transition-state theory on HSE06-D3(BJ)//r2SCAN+rVV10 predicts that HfCl4 adsorbed on a full inhibitor layer of trimethoxy(phenyl)silane (bound by SiPh(OMe)3 + H* → SiC8H11O2* + CH4O; 2.1 per nm²) on a-SiO2 (4.1 OH/nm²) (1.45 nm² cell, gas at 10 Pa) (remark: not checked against measurements; one patch of a glass that a learned potential made; the slab has a lower form; with estimated vibrations) has a log10 θ_mol,eq (fractional, non-reactive) at 250 °C of -1.1.